Relaxed structures from a DFT study of interstitial O near the interface of amorphous Al2O3 on amorphous InGaZnO4

They can include metastable forms and reference structures, such as a clean host or a free molecule. Learned potentials proposed many of the starting structures, and made any amorphous part.

A periodic cell (Al52Ga20In20O159Zn20, charge -2), relaxed in r2SCAN:
271
Lattice="11 0 0 0 11 0 0 0 25.6374" pbc="T T T"
Ga 8.381 3.707 0.14
O 0.276 9.909 0.226
In 2.613 3.994 0.544
Zn 3.469 0.583 0.694
Ga 5.675 5.196 0.906
O 9.005 5.326 0.95
In 9.379 9.134 0.997
Zn 6.331 10.516 0.979
In 10.972 6.168 1.111
O 1.479 7.711 1.113
In 3.767 7.66 1.088
O 5.798 3.204 1.154
O 5.659 8.686 1.209
O 3.894 5.352 1.538
O 9.085 2.714 1.587
Zn 10.991 2.906 1.609
O 0.3 0.959 1.715
O 2.99 2.214 1.69
O 3.183 9.997 1.795
Zn 1.361 9.578 1.866
O 0.906 4.507 2.168
O 9.589 7.556 2.462
O 8.679 10.527 2.546
O 5.645 0.325 2.606
Ga 5.786 2.149 2.57
O 6.385 5.706 2.654
Zn 8.399 5.795 2.748
Ga 10.239 0.326 3.055
O 4.175 7.687 3.194
Ga 2.821 2.053 3.499
Zn 8.843 2.938 3.462
O 0.284 9.745 3.505
Zn 4.777 4.833 3.623
In 4.162 9.913 3.624
O 0.917 6.738 3.732
O 7.137 2.171 3.819
O 4.558 2.797 3.848
Ga 1.238 4.9 3.975
Ga 10.579 7.992 3.96
O 9.294 4.654 4.171
In 5.985 7.375 4.247
In 7.275 10.956 4.19
O 1.54 3.04 4.324
Zn 2.716 7.163 4.302
O 2.873 0.504 4.498
O 10.038 1.49 4.475
O 3.103 5.233 4.571
O 5.904 9.433 4.637
O 7.868 7.021 4.996
Zn 1.433 10.207 5.032
O 2.818 8.884 5.165
Ga 5.757 2.609 5.42
O 6.12 4.432 5.363
O 8.655 10.103 5.53
Zn 0.138 2.932 5.676
O 10.569 8.165 5.765
O 0.791 4.932 5.937
In 8.198 5.094 5.862
O 6.598 1.063 5.972
O 5.003 6.887 6.113
In 2.78 4.151 6.4
In 9.708 0.577 6.469
O 4.206 2.484 6.559
In 8.592 8.282 6.611
Zn 0.219 6.581 6.725
O 0.705 10.773 6.735
Zn 2.865 0.993 6.787
In 3.849 8.354 6.913
O 9.755 2.641 7.047
O 1.551 2.538 7.14
Zn 5.612 5.443 7.299
O 4.154 10.462 7.257
O 9.323 6.343 7.366
O 1.679 7.722 7.615
In 6.338 10.895 7.647
O 7.38 4.426 7.692
O 7.002 8.885 7.836
Ga 0.766 9.341 7.904
O 3.981 4.586 8.075
O 8.41 0.457 8.155
In 8.067 2.59 8.491
Ga 4.386 2.749 8.538
O 6.059 1.923 8.67
O 10.076 9.081 8.653
In 0.239 3.07 8.751
Zn 8.444 5.539 8.974
O 4.153 8.393 9.017
O 3.312 1.218 9.068
O 5.936 6.153 9.213
Ga 3.842 10.306 9.161
O 1.929 9.823 9.328
O 10.902 1.189 9.6
O 9.409 3.852 9.609
Zn 2.234 7.662 9.574
In 6.258 8.193 9.661
O 5.644 10.442 9.815
O 1.679 3.911 9.984
In 9.339 10.938 9.991
Zn 1.637 0.605 10.053
Ga 9.959 7.91 10.145
Ga 4.668 5.311 10.247
O 8.298 7.073 10.219
O 4.523 3.443 10.371
O 0.478 6.954 10.382
Zn 6.092 1.31 10.563
O 8.053 1.521 10.596
O 3.197 6.439 10.722
Ga 2.869 3.026 11.184
O 9.75 9.382 11.312
In 1.2 5.345 11.579
O 2.192 1.404 11.687
In 9.23 2.849 11.685
O 3.383 9.346 11.835
Zn 7.525 6.262 11.945
O 5.901 8.495 11.93
O 5.442 5.929 11.95
Ga 4.228 7.508 11.954
O 5.208 1.239 12.248
O 10.991 3.669 12.233
Zn 5.002 10.338 12.349
O 8.147 4.524 12.374
O 2.84 4.268 12.515
O 10.146 1.078 12.778
Ga 0.975 1.245 13.053
Ga 9.814 8.935 13.106
O 8.313 7.749 13.192
Ga 2.31 9.108 13.34
Zn 4.367 4.926 13.404
O 0.569 8.269 13.418
O 3.304 7.321 13.503
O 0.573 5.613 13.62
Ga 5.925 2.053 13.696
Ga 6.703 8.438 13.747
O 7.779 2.175 13.766
O 1.57 10.744 13.94
O 5.888 3.865 13.998
Al 0.101 3.977 14.027
Al 7.788 4.046 14.034
O 6.262 10.193 14.035
O 1.069 2.527 14.324
Al 0.67 6.967 14.647
O 9.53 9.933 14.598
In 9.323 1.076 14.785
O 9.484 3.76 14.811
O 7.511 5.568 15.004
O 3.152 9.209 15.1
O 5.771 7.594 15.198
Al 3.688 7.489 15.331
O 5.335 1.448 15.385
O 4.171 5.684 15.36
O 10.231 7.22 15.612
Al 6.205 10.921 15.648
O 2.013 6.759 15.717
Al 2 10.416 15.697
Al 5.878 5.647 15.809
O 3.116 3.407 15.872
Al 1.456 2.518 16.086
O 0.709 4.265 16.1
Al 2.494 5.057 16.122
Al 8.658 6.48 16.056
Al 9.87 8.963 16.059
O 7.846 0.285 16.203
O 2.296 0.996 16.321
O 8.218 8.247 16.336
O 0.508 9.633 16.394
O 10.591 1.863 16.455
Al 4.622 2.736 16.459
Al 9.874 3.566 16.653
O 5.798 4.07 16.782
O 5.553 9.737 16.758
Al 6.54 8.214 16.911
O 8.123 2.755 17.195
O 8.961 5.108 17.153
O 6.718 6.375 17.33
O 4.021 7.647 17.319
Al 7.347 4.263 17.62
O 2.754 10.127 17.66
Al 7.911 1.113 17.77
O 2.575 5.229 17.895
Al 4.242 9.311 17.863
O 4.311 1.904 17.969
O 1.575 2.579 18.07
Al 1.038 9.539 18.119
Al 2.653 1.026 18.178
O 10.331 3.483 18.497
Al 2.863 6.866 18.451
O 6.504 0.515 18.648
Al 10.907 1.773 18.622
O 1.442 7.889 18.579
O 10.245 9.054 18.579
O 9.354 0.768 18.722
Al 1.203 4.295 18.657
O 6.802 8.494 18.676
O 0.907 0.208 18.798
O 0.136 5.697 18.916
Al 7.247 6.794 19.109
O 7.558 4.642 19.325
Al 9.479 4.988 19.276
O 8.977 6.792 19.32
Al 10.738 7.39 19.277
Al 5.122 1.433 19.514
O 4.599 9.429 19.586
Al 9.491 10.265 19.646
Al 6.383 9.904 19.819
O 3.355 0.815 19.937
O 3.556 6.703 20.079
O 6.034 6.298 20.28
O 0.465 1.919 20.438
O 5.994 2.785 20.443
O 1.924 4.227 20.354
O 8.017 10.143 20.507
Al 0.987 0.203 20.694
O 1.984 9.708 20.737
Al 6.223 4.58 20.8
O 5.667 0.334 20.932
O 9.784 4.666 21.008
O 0.138 7.443 20.999
Al 3.716 10.276 20.982
Al 2.986 5.421 21.136
Al 4.999 7.495 21.134
O 10.447 10.392 21.068
O 6.281 8.742 21.422
Al 1.318 2.992 21.482
O 4.396 4.467 21.674
Al 1.673 8.174 21.749
Al 6.625 1.667 21.762
Al 0.086 5.779 21.857
O 3.618 8.499 21.969
Al 7.645 9.578 22.148
O 1.892 6.326 22.186
O 8.245 2.338 22.252
O 7.146 4.869 22.356
O 1.032 0.43 22.503
O 2.682 2.419 22.523
Al 8.829 4.211 22.469
O 0.579 4.051 22.644
O 5.093 6.708 22.825
Al 10.64 10.209 22.847
O 3.89 10.945 22.769
Al 4.157 3.262 22.933
O 9.125 9.042 22.954
O 7.159 0.124 23.057
O 5.559 2.183 23.142
O 9.813 5.997 23.08
Al 2.476 0.815 23.305
O 0.827 8.863 23.264
Al 4.195 8.051 23.597
Al 5.407 10.943 23.725
Al 8.493 1.38 23.773
Al 6.413 5.887 23.758
Al 9.258 7.46 23.802
O 10 0.478 24.134
O 5.461 9.194 24.129
O 9.4 3.667 24.153
O 7.566 7.197 24.218
Al 0.155 3.943 24.317
O 4.11 3.5 24.692
O 2.909 8.115 24.768
O 2.118 0.52 24.962
Al 5.803 2.61 25.034
O 6.679 4.512 24.989
Al 1.099 8.403 25.003
O 7.543 2.051 25.079
O 1.083 5.145 25.209
O 10.326 7.665 25.218
O 5.209 0.766 25.326
O 0.586 2.569 25.332
O 5.42 6.678 25.334
Al 6.482 8.234 25.311
Al 0.398 0.744 25.478
O 7.713 9.545 25.599

A periodic cell (Al52Ga20In20O159Zn20, charge -1, net moment 1 μB), relaxed in r2SCAN:
271
Lattice="11 0 0 0 11 0 0 0 25.6374" pbc="T T T"
O 7.625 9.671 0.003
O 5.284 6.916 0.107
Ga 8.252 3.704 0.261
O 0.188 9.888 0.25
In 2.494 3.86 0.482
Zn 3.506 0.513 0.646
Zn 6.902 0.316 0.66
Ga 5.541 5.193 0.955
O 8.91 5.281 1.008
O 5.796 3.196 1.119
In 10.894 6.092 1.088
In 3.402 7.382 1.105
O 1.305 7.699 1.131
In 9.248 8.952 1.145
O 3.719 5.255 1.441
O 9.039 2.627 1.577
O 7.149 8.094 1.578
O 3.272 9.819 1.577
O 3.064 2.157 1.65
Zn 10.941 2.87 1.68
O 0.36 0.946 1.752
Zn 1.401 9.653 1.807
O 0.846 4.489 2.194
O 5.786 0.253 2.339
Ga 5.706 2.1 2.532
O 9.795 7.404 2.54
O 8.774 10.527 2.527
O 6.353 5.543 2.671
Zn 8.482 5.771 2.872
O 4.29 7.721 2.993
Ga 10.356 0.244 3.114
In 4.209 9.894 3.443
Ga 2.804 2.024 3.454
Zn 8.818 2.835 3.48
O 0.445 9.715 3.528
O 7.104 2.082 3.741
O 1.299 6.777 3.772
In 6.222 7.455 3.77
O 4.56 2.692 3.871
Zn 4.999 4.761 3.914
Ga 10.883 7.916 3.938
Ga 1.389 4.918 3.951
In 7.33 10.951 4.13
O 2.894 0.38 4.215
O 9.32 4.509 4.221
O 1.581 3.03 4.322
O 10.075 1.455 4.476
Zn 3.119 7.089 4.517
O 3.234 5.134 4.609
O 5.937 9.415 4.569
O 7.951 6.911 4.769
Zn 1.656 10.107 5.094
O 3.12 8.873 5.198
O 6.186 4.252 5.42
Ga 5.704 2.465 5.456
O 8.715 10.113 5.48
Zn 0.091 3.007 5.628
O 10.591 8.108 5.704
O 5.197 6.795 5.791
O 0.809 4.932 5.877
In 8.196 5.034 5.863
O 6.676 1.013 5.951
In 2.76 4.101 6.427
In 8.573 8.238 6.394
In 9.804 0.547 6.476
O 4.173 2.415 6.591
In 4.721 8.604 6.609
Zn 0.167 6.532 6.736
O 0.824 10.734 6.736
O 9.768 2.62 7.043
Zn 2.762 0.998 7.054
O 1.5 2.552 7.162
Zn 5.617 5.449 7.227
O 4.296 10.589 7.219
O 9.226 6.37 7.301
O 6.856 8.834 7.579
O 7.384 4.413 7.701
O 1.493 7.617 7.653
In 6.442 10.979 7.704
Ga 0.81 9.294 7.936
O 4.028 4.586 8.029
O 8.487 0.441 8.157
In 8.117 2.599 8.484
Ga 4.434 2.76 8.55
O 6.109 1.939 8.697
O 10.113 9.148 8.714
In 0.246 3.075 8.803
O 4.268 8.352 8.755
Zn 8.381 5.579 8.964
O 3.357 1.208 9.078
Ga 3.899 10.22 9.061
O 6.001 6.145 9.168
Zn 2.401 7.49 9.319
O 2.034 9.81 9.295
O 0.003 1.17 9.616
O 9.406 3.875 9.609
In 6.3 8.192 9.609
O 5.714 10.388 9.76
O 1.713 3.962 9.961
In 9.431 10.936 10.01
Zn 1.727 0.537 10.132
O 8.301 7.142 10.195
Ga 10.009 7.93 10.165
Ga 4.75 5.327 10.259
O 4.546 3.466 10.362
O 0.498 6.947 10.392
Zn 6.138 1.26 10.577
O 8.094 1.491 10.586
O 3.291 6.493 10.659
Ga 2.878 3.073 11.166
O 9.784 9.385 11.357
In 1.214 5.397 11.577
O 2.208 1.463 11.722
In 9.193 2.859 11.687
O 5.48 5.95 11.946
Zn 7.546 6.298 11.949
Ga 4.243 7.545 11.95
O 5.908 8.518 11.931
O 3.387 9.376 11.858
O 10.976 3.701 12.148
O 5.242 1.237 12.242
O 8.162 4.555 12.391
Zn 4.985 10.348 12.417
O 2.851 4.335 12.479
O 10.159 1.143 12.815
Ga 0.992 1.3 13.095
Ga 9.811 8.923 13.138
O 8.304 7.746 13.211
Ga 2.289 9.112 13.34
Zn 4.362 4.973 13.412
O 3.311 7.312 13.492
O 0.565 8.26 13.452
Ga 5.927 2.073 13.699
O 0.577 5.598 13.658
O 7.785 2.208 13.786
Ga 6.692 8.439 13.76
Al 0.018 3.98 13.902
O 1.551 10.767 13.939
O 5.877 3.884 13.98
Al 7.775 4.077 14.049
O 6.249 10.195 14.053
O 1.049 2.631 14.348
O 9.502 9.924 14.621
Al 0.651 6.959 14.681
In 9.303 1.059 14.801
O 9.493 3.838 14.829
O 7.483 5.577 15.036
O 3.122 9.211 15.093
O 5.745 7.605 15.209
Al 3.672 7.496 15.332
O 5.314 1.457 15.374
O 4.154 5.692 15.375
O 10.209 7.219 15.639
O 2.002 6.759 15.737
Al 1.975 10.425 15.698
Al 6.179 10.928 15.661
Al 5.852 5.66 15.837
O 3.083 3.417 15.898
Al 1.415 2.537 16.123
Al 8.639 6.479 16.082
Al 9.838 8.962 16.098
O 7.82 0.282 16.215
Al 2.505 5.074 16.175
O 2.255 1.009 16.316
O 10.552 1.87 16.424
O 0.717 4.271 16.401
O 8.185 8.239 16.362
O 0.485 9.634 16.39
Al 4.59 2.732 16.459
Al 9.854 3.566 16.676
O 5.763 4.066 16.78
O 5.525 9.748 16.771
Al 6.503 8.217 16.931
O 8.088 2.753 17.196
O 8.917 5.106 17.191
O 3.997 7.666 17.331
O 6.66 6.381 17.359
Al 7.303 4.25 17.625
O 2.721 10.14 17.656
Al 7.886 1.112 17.78
O 2.61 5.252 17.946
Al 4.211 9.328 17.873
O 4.282 1.888 17.962
O 1.532 2.533 18.121
Al 1.003 9.537 18.108
Al 2.617 1.023 18.186
O 10.269 3.459 18.528
Al 1.123 4.316 18.513
Al 2.846 6.899 18.478
O 1.415 7.91 18.612
O 10.192 9.045 18.553
O 6.479 0.513 18.659
O 9.322 0.756 18.738
Al 10.876 1.765 18.692
O 6.753 8.496 18.703
O 0.866 0.172 18.838
O 0.074 5.725 18.846
Al 7.188 6.795 19.137
Al 9.437 5.008 19.232
O 7.487 4.652 19.328
O 8.921 6.803 19.344
Al 10.696 7.395 19.282
Al 5.091 1.438 19.507
O 4.554 9.439 19.601
Al 9.446 10.245 19.651
Al 6.333 9.91 19.819
O 3.311 0.832 19.943
O 3.504 6.747 20.124
O 1.795 4.242 20.323
O 5.994 6.313 20.347
O 5.964 2.764 20.447
O 0.39 1.865 20.483
O 7.965 10.128 20.519
Al 0.951 0.154 20.723
Al 6.176 4.558 20.761
O 1.998 9.694 20.815
O 5.593 0.327 20.924
O 9.754 4.693 20.965
O 0.102 7.426 21.012
Al 3.716 10.325 20.983
Al 2.893 5.41 21.077
O 10.407 10.334 21.082
Al 4.943 7.471 21.237
Al 1.247 2.991 21.45
O 6.201 8.746 21.513
O 4.331 4.498 21.614
Al 6.57 1.633 21.805
Al 0.034 5.763 21.847
Al 1.656 8.146 21.798
O 3.58 8.418 22.103
O 8.226 2.327 22.226
O 1.82 6.259 22.204
Al 7.582 9.609 22.163
O 7.16 4.844 22.303
Al 8.833 4.185 22.401
O 0.982 0.393 22.535
O 2.622 2.419 22.494
O 0.421 3.964 22.645
O 3.866 10.937 22.792
Al 4.088 3.303 22.877
Al 10.576 10.2 22.868
O 5.094 6.655 22.989
O 9.036 9.041 23
O 7.006 0.103 23.056
O 5.567 2.366 23.109
O 9.733 5.927 23.11
Al 2.436 0.815 23.304
O 0.72 8.822 23.285
Al 6.502 5.824 23.656
Al 4.141 7.973 23.741
Al 8.64 1.657 23.828
Al 9.196 7.437 23.798
Al 5.345 10.814 23.776
O 9.97 0.522 24.163
O 9.283 3.503 24.183
Al 0.061 3.89 24.326
O 7.505 7.168 24.288
O 5.346 9.142 24.403
O 4.006 3.511 24.645
O 2.748 7.976 24.776
O 2.085 0.518 24.967
Al 5.676 2.667 24.961
O 6.567 4.568 24.98
Al 0.963 8.387 25.02
O 5.157 0.843 25.232
O 7.464 1.971 25.151
O 0.972 5.111 25.187
O 10.194 7.639 25.25
O 0.552 2.558 25.374
Al 0.373 0.708 25.509
Al 6.533 8.189 25.463

A periodic cell (Al52Ga20In20O159Zn20, charge -1, net moment 1 μB), relaxed in r2SCAN:
271
Lattice="11 0 0 0 11 0 0 0 25.6374" pbc="T T T"
Ga 8.303 3.733 0.25
O 0.246 9.915 0.239
O 7.477 9.357 0.285
In 2.576 3.954 0.525
O 5.723 7.085 0.574
Zn 3.457 0.559 0.705
O 4.301 9.579 0.86
O 8.953 5.344 0.998
In 3.643 7.506 1.046
Zn 6.09 10.489 0.964
Ga 5.696 5.251 1.055
In 10.943 6.165 1.141
O 1.451 7.761 1.127
In 9.355 9.12 1.051
O 5.85 3.217 1.186
O 3.845 5.38 1.365
O 9.079 2.724 1.621
Zn 10.985 2.919 1.644
O 0.284 0.985 1.72
O 3.044 2.246 1.709
Zn 1.374 9.577 1.872
O 0.902 4.522 2.165
O 2.886 10.558 2.326
O 9.633 7.522 2.499
Ga 5.829 2.131 2.596
O 8.744 10.51 2.563
O 5.71 0.29 2.661
O 6.375 5.587 2.855
Zn 8.417 5.776 2.855
Ga 10.3 0.302 3.094
O 4.256 7.8 3.112
Ga 2.839 1.956 3.512
Zn 8.879 2.901 3.519
O 0.312 9.724 3.55
O 1.018 6.727 3.717
In 4.192 9.944 3.793
O 7.174 2.138 3.859
O 4.598 2.698 3.906
Zn 4.942 4.707 3.93
Ga 1.309 4.875 3.971
Ga 10.662 7.958 3.983
O 9.335 4.618 4.22
In 7.347 10.922 4.205
O 1.558 3.01 4.286
Zn 2.836 7.14 4.252
In 5.998 7.333 4.312
O 10.07 1.465 4.503
O 3.177 5.202 4.573
O 5.984 9.387 4.651
O 2.902 0.555 4.756
O 7.889 6.95 5.048
Zn 1.471 10.175 5.071
O 2.86 8.83 5.198
Ga 5.781 2.501 5.487
O 6.18 4.322 5.496
O 8.716 10.066 5.551
Zn 0.19 2.901 5.68
O 10.612 8.104 5.782
O 0.852 4.916 5.923
In 8.278 5.037 5.941
O 6.617 0.963 5.992
O 4.993 6.819 6.133
In 2.81 4.143 6.446
In 9.74 0.554 6.509
O 4.239 2.483 6.62
In 8.643 8.245 6.636
Zn 2.906 0.972 6.798
Zn 0.271 6.54 6.756
O 0.714 10.731 6.766
O 9.767 2.638 7.047
In 3.844 8.283 6.976
O 1.571 2.536 7.162
O 4.203 10.39 7.291
Zn 5.66 5.4 7.352
O 9.388 6.303 7.411
O 1.706 7.687 7.65
In 6.367 10.832 7.688
O 7.428 4.415 7.767
O 7.038 8.827 7.854
Ga 0.778 9.306 7.93
O 4.002 4.576 8.133
O 8.432 0.429 8.183
In 8.09 2.559 8.524
Ga 4.408 2.715 8.574
O 6.08 1.888 8.682
O 10.087 9.044 8.668
In 0.258 3.052 8.763
Zn 8.505 5.512 9.028
O 3.334 1.171 9.065
O 4.173 8.345 9.07
O 5.946 6.128 9.241
Ga 3.867 10.261 9.188
O 1.946 9.783 9.35
O 10.921 1.157 9.582
O 9.443 3.82 9.642
Zn 2.228 7.652 9.624
In 6.288 8.157 9.684
O 5.672 10.401 9.848
Zn 1.657 0.582 10.033
O 1.688 3.895 10.003
In 9.357 10.93 10.031
Ga 4.645 5.282 10.225
O 8.305 7.049 10.249
Ga 9.963 7.891 10.165
O 4.532 3.409 10.402
O 0.476 6.935 10.414
Zn 6.106 1.284 10.574
O 8.06 1.511 10.61
O 3.183 6.397 10.744
Ga 2.872 3.008 11.201
O 9.735 9.359 11.331
In 1.2 5.322 11.598
O 2.192 1.383 11.677
In 9.225 2.847 11.698
O 3.396 9.322 11.816
O 5.429 5.901 11.955
Zn 7.505 6.243 11.957
Ga 4.229 7.475 11.955
O 5.909 8.459 11.955
O 5.21 1.206 12.25
O 10.989 3.651 12.258
Zn 5.019 10.305 12.337
O 8.138 4.512 12.39
O 2.822 4.228 12.551
O 10.125 1.045 12.748
Ga 0.95 1.242 13.013
Ga 9.803 8.916 13.123
O 8.316 7.716 13.228
Ga 2.305 9.095 13.307
Zn 4.377 4.881 13.381
O 0.56 8.262 13.42
O 3.276 7.324 13.496
O 0.574 5.602 13.639
Ga 5.933 2.019 13.69
O 7.784 2.157 13.774
Ga 6.706 8.419 13.758
O 1.554 10.733 13.89
O 5.884 3.83 14.008
Al 0.09 3.969 14.05
Al 7.773 4.029 14.045
O 6.271 10.172 14.048
O 1.008 2.478 14.33
Al 0.665 6.969 14.649
O 9.508 9.917 14.614
In 9.327 1.052 14.771
O 9.461 3.768 14.828
O 7.493 5.55 15.026
O 3.138 9.213 15.091
O 5.755 7.58 15.206
O 4.147 5.673 15.328
Al 3.671 7.487 15.308
O 5.332 1.426 15.378
O 10.234 7.226 15.627
Al 1.97 10.423 15.627
O 2.001 6.759 15.734
Al 6.208 10.906 15.654
O 3.096 3.378 15.827
Al 5.848 5.651 15.801
Al 8.665 6.473 16.034
Al 1.434 2.498 16.073
O 0.693 4.246 16.068
Al 2.482 5.031 16.066
Al 9.852 8.963 16.089
O 7.845 0.29 16.214
O 2.273 0.975 16.306
Al 4.613 2.732 16.415
O 8.201 8.222 16.35
O 0.501 9.65 16.365
O 10.559 1.852 16.471
Al 9.844 3.555 16.651
O 5.765 4.071 16.768
O 5.553 9.727 16.777
Al 6.525 8.188 16.916
O 8.096 2.786 17.224
O 8.952 5.124 17.177
O 3.988 7.646 17.279
O 6.668 6.357 17.351
Al 7.305 4.303 17.608
O 2.756 10.145 17.702
Al 7.909 1.132 17.766
O 2.549 5.196 17.84
Al 4.217 9.293 17.837
O 4.308 1.911 17.933
Al 2.651 1.031 18.147
O 1.563 2.566 18.051
Al 1.018 9.57 18.076
Al 2.762 6.859 18.323
O 10.339 3.498 18.483
O 1.396 7.929 18.549
O 10.2 9.08 18.529
O 6.497 0.51 18.638
Al 10.901 1.776 18.618
Al 1.184 4.29 18.625
O 9.337 0.798 18.742
O 6.763 8.473 18.696
O 0.884 0.197 18.816
O 0.143 5.729 18.879
Al 7.226 6.762 19.131
Al 9.483 5.024 19.206
O 7.498 4.712 19.32
O 8.964 6.811 19.313
Al 10.715 7.42 19.256
Al 5.124 1.479 19.475
O 4.573 9.324 19.615
Al 9.494 10.287 19.642
Al 6.399 9.941 19.784
O 3.347 0.857 19.895
O 3.497 6.719 19.931
O 1.921 4.231 20.321
O 5.971 6.356 20.328
O 0.467 1.92 20.432
O 5.997 2.777 20.438
O 8.01 10.162 20.499
Al 0.988 0.203 20.706
Al 4.878 7.743 20.725
Al 6.171 4.593 20.77
O 2.058 9.749 20.823
O 5.579 0.32 20.875
O 9.81 4.685 20.936
Al 2.985 5.461 21.05
O 0.119 7.473 20.982
Al 3.765 10.422 20.964
O 10.456 10.372 21.07
O 6.24 8.75 21.421
Al 1.336 2.994 21.46
O 4.399 4.546 21.642
Al 6.61 1.635 21.808
Al 0.098 5.776 21.802
Al 1.664 8.18 21.754
O 3.64 8.304 21.956
O 1.869 6.308 22.122
Al 7.6 9.61 22.133
O 8.278 2.325 22.199
O 7.207 4.824 22.273
Al 8.887 4.165 22.363
O 1.014 0.469 22.517
O 2.71 2.433 22.494
O 0.543 4.02 22.621
O 3.874 10.922 22.778
Al 4.153 3.342 22.931
Al 10.612 10.258 22.863
O 7.01 0.104 22.993
O 9.071 9.086 22.995
O 5.588 2.33 23.114
O 9.844 5.958 23.067
Al 2.473 0.843 23.315
O 0.765 8.869 23.257
O 5.065 6.485 23.504
Al 4.148 7.933 23.587
Al 6.584 5.733 23.669
Al 9.319 7.461 23.745
Al 8.707 1.74 23.842
Al 5.376 10.868 23.752
O 9.383 3.563 24.115
O 7.618 7.123 24.121
O 10.005 0.547 24.164
O 5.419 9.115 24.162
Al 0.146 3.962 24.307
O 4.072 3.462 24.698
O 2.811 7.976 24.694
O 2.108 0.52 24.969
Al 5.761 2.62 25.032
Al 1.06 8.405 24.994
O 7.528 2.134 25.072
O 6.652 4.618 25.068
Al 6.554 8.12 25.114
O 1.025 5.178 25.209
O 10.283 7.675 25.23
O 5.212 0.817 25.27
O 0.598 2.599 25.339
Al 0.402 0.76 25.51
